First-principles data

Compound  Symmetry  System  Theory  Bader atomic charge at a single In site (distance to defect centre: 5.0 Å) [e]  Average partial charge from Bader analysis of 4 phosphorus atoms 5.4 Å away from the defect center [e]  Bader atomic charge at a single P site (distance to defect centre: 6.2 Å) [e]
zinc-blende indium(III) phosphide  F4̄3m, no. 216  vacant P site adjacent to N substituting for P (Va(P)–N(P)), charge +3  DFT (r2SCAN)  0.76  -0.82  -0.81